Within r2SCAN, the point defect He_i in NbO (niobium oxide) (No. 221) (remark: in a cell of 12 atoms) is found to have an Eb of one added He atom of -1.09 eV and a relaxation volume of one He interstitial of 1.7 Å³.
Within r2SCAN+rVV10, CdSrLiAsS (No. 164) is found to have a calculated bandgap of 1.52 eV.
The (10-14) surface of Hf3Zr9O4 (R32) was studied in r2SCAN, where its work function equals 3.43 eV.
CaNiSi (calcium nickel silicide) (No. 129) was studied in r2SCAN, where its G equals 43 GPa and its elastic modulus (E) equals 105 GPa.
Within r2SCAN, V5B12 (vanadium boride) (No. 12) is found to have a density of 4.85 g cm⁻³, an energy relative to competing phases of 29 meV atom⁻¹, an E_coh of 6.40 eV/atom and a density of states at the Fermi energy of 0.32 per eV per atom.
Within HSE06, Ag2GeF6 (No. 150) is found to have a cell volume per atom of 16.0 Å^3/atom.
The (110) surface of ZrRe4Ge2 (P42/mnm) was studied in r2SCAN, where its adsorption energy of intact N2 (r²SCAN) equals -1.01 eV.
RbY3In2Se6 (rubidium yttrium indium selenide) (No. 2) was studied in r2SCAN+rVV10, where its ΔEf equals -1.68 eV/atom.
Within r2SCAN, Ca7FeHf6N14 (calcium iron hafnium nitride) (No. 2) is found to have a ΔEf of -1.59 eV/atom.
Within HSE06, InCdAsTe (No. 31) is found to have a calculated lowest direct bandgap of 0.74 eV and a calculated band-gap energy (incl. SOC) of 0.53 eV.
Within r2SCAN, La2AsN (P21/m) is found to have a magnetic moment of 0.00 Bohr magnetons per atom.
Within r2SCAN, PaTa2 (I4/mmm) is found to have a density of 16.34 g cm⁻³, an energy relative to competing phases of 78 meV atom⁻¹, an E_coh of 7.36 eV/atom and a density of states at the Fermi energy of 1.36 per eV per atom.
Within r2SCAN, Sc13Zr3N16 (I4/mmm) (no spin) is found to have a density of 4.89 g cm⁻³, an E_coh of 6.74 eV/atom and a density of states at the Fermi energy of 0.127 per eV per atom.
A (10-2)-oriented surface of KTaW2Te3 (potassium tantalum tungsten telluride) (No. 11) was studied in r2SCAN+rVV10, where its work function equals 4.33 eV.
Within r2SCAN, the Y-Hf-Re compound YHf2Re6 (No. 63) is found to have a cell volume per atom of 17.6 Å^3/atom.
Lu3HfV4O12 (lutetium hafnium vanadium oxide) (No. 11) was studied in r2SCAN, where its ΔEf equals -3.23 eV/atom.
Within r2SCAN, Dy2O2S (No. 164) is found to have a G of 73 GPa and an elastic modulus (E) of 184 GPa.
Within HSE06, Ca2HfTiO6 (calcium hafnium titanium oxide) (No. 14) is found to have a calculated lowest direct bandgap of 3.84 eV and a calculated band-gap energy (incl. SOC) of 3.81 eV.
A (001)-oriented surface of anorpiment (As2S3) (No. 2) was studied in r2SCAN+rVV10, where its valence band maximum below the vacuum level equals 5.79 eV.
BiTaO3 (bismuth tantalum oxide) (No. 227) was studied in r2SCAN, where its ΔEf equals -2.15 eV/atom.
Within PBEsol, CsSc20S22 (Pmm2) is found to have a density of 3.57 g cm⁻³, an energy relative to competing phases of 18 meV atom⁻¹ and a density of states at the Fermi energy of 0.45 per eV per atom.
Within HSE06, Ga8SbAs7 (No. 216) is found to have a magnetic moment of 0.00 Bohr magnetons per atom.
Within r2SCANh, Hf23TiO24N16 (Pmm2) is found to have a magnetic moment of 0.00 Bohr magnetons per atom.
the Ca-Mg-Rh compound Ca6MgRh2 (No. 71) was studied in r2SCAN+rVV10, where its ΔEf equals -0.24 eV/atom.
Within HSE06, Sc2Ba3O5F2 (No. 139) is found to have a magnetic moment of 0.00 Bohr magnetons per atom.
In3GaN4 (Pmn21) was studied in r2SCAN+rVV10, where its bulk modulus equals 156 GPa.
A single copper impurity atom in Ta-W-Mo compound Ta2W4Mo3 (No. 129) was studied in PBEsol, where its solution energy of Cu equals 1.69 eV, its ΔH_sol(Cu) at saturation equals 1.69 eV, its Cu-induced volume change per dopant atom equals -4.6 Å³ and its ΔH_sol(saturation) − ΔH_sol(elemental reference) equals 0.00 eV.
Within the study of doping limits (r2SCAN+rVV10, against HSE06's band edges), MgBe2P2 (magnesium beryllium phosphide) (No. 164) is found to have a p-type doping limit relative to the valence band maximum of -0.61 eV and an n-type pinning energy below the CBM of -0.02 eV.
The (11-20) surface of CaNi4B (P6/mmm) (no spin) was studied in r2SCAN, where its work function equals 3.86 eV.
Dy12Ge2Si10O41 (No. 12) was studied in r2SCAN, where its ΔEf equals -3.37 eV/atom.
Within r2SCAN, HfSn3O8 (Pmma) is found to have a cell volume per atom of 12.2 Å^3/atom.
Within r2SCAN, a (11-23)-oriented surface of Ac2Pd6Si (actinium palladium silicide) (No. 166) is found to have a surface energy γ of 1.16 J m-2.